Calculated properties

compound & symmetry & system & method & remark & result \\
\hline
low-density a-InGaZnO4 model with ρ = 4.75 g·cm⁻³ & - & O atom (bonded to 3 In and 1 Ga; to 3 In without the defect; 3.36 Å from the defect) at interstitial H (charge -1; as a hydroxyl; nearest metals Zn at 2.6 Å, Zn at 2.7 Å, In at 3.0 Å, Ga at 3.5 Å and In at 3.8 Å) & DFT-r2SCAN & such values missed their lab check; a learned potential made the glass; the structure isn't a minimum in HSE06; metals trap two of the electrons, and in HSE06 such forms are almost never as stable as charge +1; includes a lasting rearrangement of the glass & C_Q(¹⁷O) 4.78 MHz; asymmetry parameter η of the electric field gradient tensor 0.31 \\
alpha-quartz SiO2 & P3221 & C on O's site next to interstitial K, in its lowest form at each charge & DD-r2SCAN & the supercell may bias an open shell's anisotropy; depends on the cell's size; not checked against measurements & formation energy shift per percent of tensile biaxial (001) strain, q = +1, at E_F = E_V -192 meV/%; strain sensitivity of the defect formation energy under [100] uniaxial tensile stress, signed minimum over orientations (q = +1, Fermi level at VBM) -125 meV/%; maximum strain derivative of the defect formation energy over orientations, uniaxial tension along [100], charge state +1, Fermi level at the VBM -57 meV/% \\
interstitial H near the interface of amorphous Al2O3 on amorphous Si3N4 & - & 2.4 Å into the amorphous Si3N4 from interface 2, bonded to 1 N at charge +1, bonded to 1 Si at charge -1 & HISS & one site in one model; a metastable level in HSE06; not converged with the cell's size; its depth differs with its charge; the same calculation in HSE06 missed its lab check & (+1/0) charge transition level above the a-Si3N4 VBM 4.99 eV \\
a single Ru adatom at an A step (with a square microfacet), with Ni in every third site of its edge, of Ru(0001) & - & - & RPBE & the same calculation in r2SCAN+rVV10 missed its lab check on barriers; functionals disagree on its spin; the added element's arrangement is assumed & E_a for hopping on the upper terrace 0.730 eV; E_d for hopping along the lower side of the step edge 1.345 eV; step-descent barrier by hopping, from the upper step edge 0.841 eV; excess energy of the hop-down transition state over the terrace-hop transition state 0.398 eV; step-descent barrier by exchange, from the upper step edge 0.557 eV; Schwoebel barrier for exchange at the step edge (descent saddle less terrace saddle) 0.113 eV \\
baddeleyite-type hafnia & - & complex formed by a tin substitutional on hafnium and a tantalum substitutional on hafnium, net magnetization 1 μB (q = 0), 0 μB (q = -1) & DD-r2SCAN & one charge is never the lowest (negative U) & acceptor ionization energy (0/-) 4.61 eV; E_c − ε(0/-) 1.97 eV \\
PtF6 (g) + 3 SiH4 (g) = Pt (s) + 3 SiF2 (g) + 6 H2 (g) & - & - & ωB97M(2) with measured sublimation enthalpies & the same calculation in ωB97M-V missed its lab check & ΔH(298 K) of reaction -14.08 eV \\
Ni at the coincidence interface between Rh(111) and bilayer graphene & - & 1 solute atom/0.81 nm², supercell matching 13:16 surface cells, rotation θ = 13.9°, ε(graphene) = -1.6%, -1.6% & r2SCAN+rVV10 & not checked against measurements; an idealized interface, with no sites tried inside the graphene; the host has moments that may be an artifact & surface segregation energy E_seg^surf relative to substitution in bulk Rh, solute on the Rh fracture surface (negative if bound) -0.22 eV \\
the aqueous conversion of [V(C2O4)(H2O)4]⁺ (octahedral, triplet, ligand bound by 2 carboxyl O) to [V(C2O4)(H2O)5]⁺ (capped trigonal prismatic, triplet, ligand bound by 2 carboxyl O) & - & balanced by liquid water; ligand, in any protonation state: oxalate & ωB97M-V/SMD//B3LYP-D4 with 12 explicit outer waters and a learned potential's vibrations & not checked against measurements; unsure by about 10 kJ/mol & standard free energy change ΔG° at 25 °C 10.0 kJ/mol \\
Mg_Hf in an amorphous HfO2/amorphous SiO2 stack between TiN(001) electrodes with 1.7 excess O per nm² & - & interface 1 (with the amorphous HfO2), 2.5 Å from the electrode's outermost plane, site with 1 N + 6 O neighbours, 8.6×10¹³ per cm² & DFT-r2SCAN & one site in one model & Bader electron transfer from the defect to the electrode -0.86; shortest bond distance from the Mg atom, to a neighboring O 2.000 Å; QTAIM atomic charge of Mg 1.76 e \\
m-zirconium dioxide & - & palladium substitutional on zirconium, net magnetization 1 μB (q = -1), 0 μB (q = -2), metastable geometry for q = -1 & DFT-r2SCAN & the host also self-traps holes; such energies were too low in their lab check & vertical emission energy for radiative capture of a hole by the defect in charge state -2 0.53 eV; vertical hole photoionization energy of the defect in charge state -1 2.82 eV \\
RhH(PF3)4* dissociation into RhH(PF3)3* and PF3* on H-precovered Rh(111) (7.6 H/nm²) & - & supercell area of 1.57 nm² & optB88-vdW//rev-vdW-DF2 & the same calculation in rev-vdW-DF2 missed its lab check on clean surfaces' barriers; it binds differently on the clean surface; the clean surface's value is doubtful & E_TS(covered) − E_TS(clean), both relative to the gas phase -0.23 eV \\
AlH(CH3)Cl(ads) → AlHCl(ads) + CH3(ads) on η2-phase CuAl(001), Al/Cu-terminated, Miller indices referred to axes b < c < a & - & - & harmonic transition-state theory on RPBE//rev-vdW-DF2 & - & base-10 logarithm of the forward reaction rate constant in s⁻¹ at 200 °C 5.1; base-10 logarithm of the forward reaction rate constant in s⁻¹ at 300 °C 6.5; base-10 logarithm of the forward reaction rate constant in s⁻¹ at 400 °C 7.4; log10 of the reverse reaction rate per site in s⁻¹ at unit coverages and 300 °C 6.4; base-10 logarithm of the reactive sticking coefficient at 300 °C -0.2 \\
reaction Ti(N(CH3)2)4* + H* → Ti(N(CH3)2)3* + HN(CH3)2* on Si/Ti-terminated Ti5Si3(0001) & - & - & harmonic transition-state theory on RPBE//rev-vdW-DF2 & the program warned about an electronic state; an H atom lies under the surface at this top, so a lower path may exist; a much lower path may exist; only an estimate, as no saddle converged & base-10 logarithm of the per-site forward rate constant in s⁻¹ at 200 °C and unit coverages -7.6; base-10 logarithm of the per-site forward rate constant in s⁻¹ at 300 °C and unit coverages -3.9; base-10 logarithm of the per-site forward rate constant in s⁻¹ at 400 °C and unit coverages -1.3; log10 of the reverse reaction rate per site in s⁻¹ at unit coverages and 300 °C -2.8 \\
pristine Al(111) surface & - & reaction WF5* → WF4* + F* (further dissociation; following WF6 → WF5* + F*; the grafted W is bonded to four Al of the surface), 1.10 nm² supercell & r2SCAN+rVV10 & the initial surface has a lower form; the starting surface has a lower form & zero-point energy correction to the reaction energy -0.02 eV \\
adsorbate-free Cu(111) & - & C atom (bonded to 3 H and O; one of 4 alike) of intact adsorbed Si(OMe)4, coverage 1.14 × 10¹⁴ cm⁻² & RPBE ΔSCF on r2SCAN+rVV10 geometries & its lab check passed, but had no case like this; the hole is probably overscreened in this small cell & C 1s binding energy (referenced to the Fermi level, calibrated to one measured line) 286.95 eV \\
diffusion of the pair of substitutional P and a vacancy on Ti sites along the (113) twin boundary in C54 TiSi2 & - & cell setting with a < b < c & DFT-r2SCAN & not checked against measurements; a path might leave an antisite behind; may depend on the cell's width; a lower path may exist & in-plane diffusion barrier normal to [1-10] 4.66 eV \\